Calculated properties

| crystal | space group | method | remark | heat of formation [eV/atom] |
|---|---|---|---|---|
| In5AsSb4 | R-3m | r²SCAN | doubtful: it includes the strain energy of another functional's geometry | -0.06 |
| Au1 Rh4 Y6 Zn5 | No. 38 | PET-OMAD-S (machine-learned potential) | - | -0.63 |